DFT results

compound; space group; theory; theoretical band gap [eV]
TiRe2; P63/mmc; DFT (LDA); 0.00